A tellurium dopant on an oxygen site (Te_O) in monoclinic ZrO2 (charge +1, spin 1/2, on the O site with 3 Zr at a mean 2.09 Å, about C1 symmetry, nucleus: Zr with 6 O at 2.04 to 2.31 Å and 1 Te at 2.71 Å, 2.71 Å from the atom with the most spin) was studied in DFT-HSE06 (remark: this charge is never the stable one; the isotropic part is numerically unsure by about 3 MHz; the isotropic part lacks core polarization), where its ⁹¹Zr isotropic hyperfine coupling constant equals -61.6 MHz. A tantalum dopant on an indium site (Ta_In) in cubic indium aluminum arsenide InAl3As4 (P-43m, No. 215) (an ordered alloy) was studied in DFT-r2SCAN (remark: the spin is unsure), where its unpaired-electron count n_unp at a net charge of +2 equals 0.0, its unpaired-electron count n_unp at a net charge of +1 equals 1, its unpaired-electron count n_unp at a net charge of 0 equals 2, its local magnetic moment on the Ta atom in charge state +1, within its PAW sphere equals 0.67 Bohr magnetons and its local magnetic moment on the Ta atom in charge state 0, within its PAW sphere equals 1.23 Bohr magnetons. the reactant complex of the gas-phase protolysis TaH3Cp2 + HCOOH → TaH3(HCOO)Cp + CpH (singlet) was studied in PW6B95-D3(BJ)//ωB97X-D3(BJ) (remark: not checked against measurements), where its enthalpy at 298 K with respect to the infinitely separated reactants equals -38.6 kJ mol⁻¹. The reaction GaCl2* + H* → GaCl* + HCl(g) (elimination from an adsorbed fragment; the group's Cl leaves with the other site's H) at two bonded surface atoms (Al-H and N-GaCl2) on otherwise clean AlN(10-10) (1.23 nm² cell) was studied in HSE06-D3(BJ)//r²SCAN+rVV10 (remark: its k-points omit Γ, so the gap may be too wide; the surface rearranged as it relaxed), where its calculated initial band gap E_g of the thin slab with its surface states equals 3.73 eV, its top of the slab's occupied states referenced to vacuum before the step equals -6.31 eV, its E_LUMO of the slab vs. vacuum (before the step) equals -2.59 eV, its calculated thin-slab E_g including surface states after reaction and desorption of any gaseous byproduct equals 3.58 eV, its highest occupied level of the slab relative to the vacuum level after the reaction and removal of any gaseous product equals -6.27 eV and its post-reaction slab LUMO (vs. vacuum, any volatile product removed) equals -2.68 eV. rhombohedral Sb2Te3 (R-3m, No. 166) (tetradymite structure, in tension along [2-1-10], other stresses relaxed) was studied in r²SCAN+rVV10 (remark: past the first instability in r2SCAN+rVV10), where its transverse strain along [01-10] at 27.5% tensile strain equals -7.6 %. A Ga atom (bonded to 4 O; 2.99 Å from the defect) at an O vacancy (charge 0; the missing O was bonded to 3 Ga; nearest metals Ga at 1.5 Å, Ga at 1.7 Å, Ga at 2.9 Å, Ga at 3.0 Å and Zn at 3.5 Å) in amorphous gallium zinc oxide with an atomic Ga:Zn ratio of 5:1 was studied in DFT-r2SCAN (remark: such values missed their lab check; a learned potential made the glass; the sign means little, as η is near 1), where its ⁷¹Ga quadrupole coupling C_Q (eQV_zz/h) equals 15.5 MHz and its asymmetry parameter of the nuclear quadrupole interaction equals 0.96. amorphous Ru37Ta37N26 with one added Ge atom (relaxed from the largest voids, mean over sites) was studied in PBEsol on r²SCAN geometries (remark: not checked against measurements; a learned potential made the glass), where its insertion energy relative to bulk Ge equals 0.66 eV. Within rev-vdW-DF2, C2H6 on a ScSi(010) surface terminated by both Sc and Si atoms (indexed with c < a < b) (remark: this method missed its lab check) is found to have an adsorption energy (negative values indicate binding) of -0.36 eV and an E_form using CH4 gas and H2 gas as references of 0.35 eV. Within r²SCAN ΔSCF, the nearest metal to an H on metal at interstitial H (charge -1) in am-Ga2O3 (remark: not checked against measurements; a learned potential made the glass; some sites aren't minima in HSE06; some sites include a lasting rearrangement of the glass; most sites probably have a lower form) is found to have an intersite spread in the chemical shift of the Ga 2p photoelectron binding energy (1σ, restricted to the 33 sites where that atom is Ga) of 0.24 eV. The reaction Sn-O + H2O → Sn-OH + H-O of one molecule with one Sn-O bond in SnO2 in non-crystalline form (at one 2.04 Å bond picked as typical, with the attacked Sn bonded to 7 O, and the leaving O to 3 Sn at angles of 109° and 133° to the bond) was studied in transition-state theory on r²SCAN+rVV10 (remark: not checked against measurements; a learned potential made the glass; other bonds change too; the search is unsure in glasses with a metal; includes the molecule's move from another atom, where it may react more easily; rough, as the saddle's unstable mode wasn't resolved; no tunnelling or back reaction), where its log10 rate coefficient (s⁻¹, molecule already at the bond, 400 °C) equals 0.5 and its log10 rate coefficient (s⁻¹, molecule already at the bond, 900 °C) equals 5.8. Within DFT-r2SCAN, amorphous silicon oxycarbide with 9% C and without H, containing one interstitial Rh atom (charge 0, mean over cells' lowest sites) (remark: not checked against measurements; the glass is a bond-switching model) is found to have an insertion energy relative to bulk Rh of 2.67 eV and an incorporation energy relative to an isolated Rh atom of -2.73 eV. Within RPBE//r²SCAN+rVV10, the etch step (*Si)SiI3 + I2(g) → *SiI + SiI4(g) (I2 breaking the last Si-Si back bond; once the site has reacted with 2 HI) on (2×1) Si(100) with one hydrogen atom chemisorbed on each atom of the surface dimers (1.18 nm² cell) (remark: not checked against measurements; may include the relief of strain in an etched pit) is found to have a net energy change from isolated reactants to isolated products of -2.16 eV. GeH4 on clean In0.5Ga0.5As(110) (coverage 0.69 per nm², intact) was studied in r²SCAN+rVV10 (remark: the alloy is an ordered stand-in), where its adsorbate charge state from Bader charge analysis (net charge, electron gain negative) equals 0.01 e and its vacuum-level change caused by the adsorbate equals -0.24 eV. Within PBEsol ΔSCF on r²SCAN+rVV10 geometries, an O atom (bonded to Ti of the surface) of adsorbed atomic O on (111) face of TiN with NH filling all positions of the missing next nitrogen layer (coverage 1.08 per nm²) (remark: its lab check passed, but had no case like this; an idealized termination; a bond of the surface opens) is found to have an O 1s core-level binding energy relative to E_F (calibrated against one experimental peak) of 529.17 eV. Within RPBE on r²SCAN geometries, Mg_Ru in a-Ru70Ta30 (mean over sites) (remark: the same calculation in r2SCAN missed its lab check; a learned potential made the glass; only 1 site gave a value; sites were chosen for an easy hop of the host's atom) is found to have an E_a(vacancy hop) − E_a(Ru self-hop), from barrier difference minus vacancy binding of -0.79 eV. An O atom (bonded to 2 In and 1 Ga at 1.86 to 2.12 Å) in amorphous InGaZnO_x (In/Ga/Zn molar ratio 3/2/1) (defect-free, quenched sample 7) was studied in LAK on r²SCAN geometries (remark: such values missed their lab check; a learned potential made the glass), where its NQCC C_Q for ¹⁷O equals 5.55 MHz. the reaction Ru(dmpd)2* → Ru(dmpd)* + dmpd* on Ru(10-11) (dmpd: 2,4-dimethylpentadienyl) was studied in r²SCAN+rVV10//rev-vdW-DF2 (remark: this method puts whole depositions too far uphill), where its ΔE of reaction with adsorbates at infinite separation equals -4.23 eV. SiH3CH3* → CH3* + SiH3* over CoSi(100) terminated by Co and Si, acac precoverage 2.6 nm⁻² (1.56 nm² cell, acac: acetylacetonate) was studied in RPBE//rev-vdW-DF2 (remark: no saddle, and the path may rise further; the reactant is unbound in this method, so this means little), where its barrier along the proposed path, relative to the adsorbed reactant equals 1.50 eV. Within r²SCAN-D4//ωB97X-D3(BJ), the gas-phase reaction of Co(CH2CHCH2)(CO)3 with (CH3)3CNH2 to form Co((CH3)3CNH)(CO)3 by proton transfer and CH3CHCH2 elimination (remark: the same calculation in ωB97M-V missed its lab check on activation energies; the saddle lies below the separated products) is found to have an enthalpy of activation at 298 K (singlet pathway, from separated reactants) of 89.7 kJ mol⁻¹. Within r²SCAN+rVV10, Y-doped tetragonal (P42/nmc) HfO2 with Y on 12.5% of cation sites and compensating vacancies on 3.12% of O sites (clamped to the polar phase's (111) plane at -2% biaxial strain, in its own lowest orientation, one quasi-random Hf28Y4O62 cell) (remark: not checked against measurements; the tetragonal cell is distorted, and is tetragonal only on average) is found to have an average high-frequency dielectric constant ε_∞ of 4.64. Within optB86b-vdW, a HfSSe/HfSe2 van der Waals bilayer in AbC BcA stacking, upper HfSSe layer with Se facing HfSe2, S facing vacuum and Hf in between (sites lettered from the bottom, anions in capitals, strained to a common lattice) (remark: not checked against measurements) is found to have a valence-band maximum (VBM) vs. vacuum above the slab of -5.499 eV and a conduction band edge with respect to the vacuum level above the slab of -5.200 eV. WOCl4⁻ formation by DEA to WOCl4·THF with loss of THF in the gas phase (thf: tetrahydrofuran) was studied in PBE0-D3(BJ)//ωB97X-D3(BJ) (remark: not checked against measurements), where its 0 K thermochemical threshold energy equals -2.74 eV. Within r²SCAN ΔSCF, the aluminum–aluminum complex (Al_Si–Al_Si) in zircon-type HfSiO4 (charge 0, atom: Hf with 7 O at 2.04 to 2.19 Å, 3.2 Å from the defect) (remark: such values missed their lab check, which had only other elements; the frozen core may make Hf's shifts 10 to 20% too large) is found to have a Hf 4f XPS chemical shift relative to the defect-free host of 0.05 eV, an initial-state Hf 4f binding-energy shift with respect to the pristine crystal of 0.02 eV and a screening contribution to the Hf 4f binding-energy shift with respect to the pristine crystal of 0.03 eV. the atomic Si adsorbate on the Nb(110) slab (1.6 Si atoms/nm², most stable site) was studied in BEEF-vdW on rescaled rev-vdW-DF2 geometries (remark: the same calculation in rev-vdW-DF2 missed its lab check on pure metals), where its binding energy of Si relative to bulk Si, negative if exothermic equals -0.41 eV. An Al atom (bonded to 3 C, and to O of the surface) of intact adsorbed AlMe3 on (0001) surface of β-Si3N4 with OH and NH coverages of 6.0 and 6.0 nm⁻² (coverage 0.67 per nm²) was studied in r²SCAN ΔSCF on r²SCAN+rVV10 geometries (remark: its lab check passed, but had no case like this; the surface is metastable, as it has a lower form; its calibration, in a metal, may not carry over), where its Al 2p3/2 core ionization energy (relative to the vacuum level of the surface with no adsorbate, calibrated using one experimental peak) equals 77.89 eV. the gas-phase reaction of TaBr5 with (CH3)2NNH2 to form Ta(CH3N(CH3)NH)Br4 by proton transfer and HBr elimination was studied in transition-state theory with Eckart tunneling on ωB97M-V//ωB97X-D3(BJ) (remark: this method missed its lab check on rates; overstated, as the saddle lies below the reactants), where its base-10 logarithm of the limiting high-pressure rate constant k_∞ in cm³ molecule⁻¹ s⁻¹ at 100 °C equals -14.8, its base-10 logarithm of the limiting high-pressure rate constant k_∞ in cm³ molecule⁻¹ s⁻¹ at 200 °C equals -15.0, its base-10 logarithm of the limiting high-pressure rate constant k_∞ in cm³ molecule⁻¹ s⁻¹ at 300 °C equals -15.0 and its base-10 logarithm of the limiting high-pressure rate constant k_∞ in cm³ molecule⁻¹ s⁻¹ at 400 °C equals -15.1. Within DFT-r2SCAN, an O vacancy whose neighbors include 2 N in place of 2 O, near the interface of a-SiO2 on a-InGaZnO4 (0.3 Å into the amorphous SiO2 from interface 1) (remark: one site in one model; one charge is only metastable; the same calculation in HSE06 missed its lab check) is found to have a thermodynamic charge-state transition energy (-1/-2) measured from the valence band top of amorphous InGaZnO4 of 1.71 eV. Within HSE06 on r²SCAN+rVV10 geometries, wurtzite Zn0.67Mg0.33O with In on 8.33% of the cation sites and compensating vacancies on 4.17% of the cation sites (stress-free, one quasi-random Zn26Mg16In4O48 cell, lowest unconstrained path found for polarization reversal in 48 formula units) (remark: not checked against measurements; the path passes a structure below both polar states; the saddle is unconfirmed) is found to have a barrier height for polarization switching of 6.0 meV per formula unit. Within DFT-r2SCAN, a Zn atom (bonded to 3 O and 1 H; to 4 O without the defect; 1.88 Å from the defect) at an O vacancy holding one H (charge -1; as H on metal; the missing O was bonded to 4 Zn; nearest metals Zn at 1.9 Å, Zn at 1.9 Å, Zn at 2.0 Å, Zn at 2.5 Å and In at 3.0 Å) in amorphous In-Zn oxide (In:Zn = 1:5) (remark: such values missed their lab check; a learned potential made the glass; it may ionize in a larger cell; metals trap two of the electrons, and in HSE06 such forms are almost never as stable as charge +1) is found to have a nuclear quadrupole coupling constant C_Q of ⁶⁷Zn of 28.7 MHz and an asymmetry parameter of the nuclear quadrupole interaction of 0.61. Within rev-vdW-DF2, one aluminum atom adsorbed on a 1T-phase HfS2 monolayer (unreacted with the surface) (remark: the same calculation in r2SCAN+rVV10 missed its lab check) is found to have a −E_ads, relative to the free atom (positive for stable adsorption) of 2.54 eV. Within RPBE, TiAl (P4/mmm) (L10 structure, in shear on (111) along [1-10], other stresses relaxed) (remark: not checked against measurements) is found to have an engineering shear strain at peak shear stress of 21 %. the reaction SiH3CH3* → SiH2CH3* + H* on Si-terminated hexagonal MoSi2(10-11) was studied in harmonic transition-state theory on rev-vdW-DF2 (remark: this method missed its lab check on barriers), where its log₁₀ of the forward rate constant k_f (s⁻¹) at 200 °C equals 7.1, its log₁₀ of the forward rate constant k_f (s⁻¹) at 300 °C equals 7.9, its log₁₀ of the forward rate constant k_f (s⁻¹) at 400 °C equals 8.4, its log10 of the reverse rate constant in s⁻¹ at 300 °C, per site at unit coverages equals 0.5 and its log10 of the reactive sticking coefficient at 300 °C equals -4.2.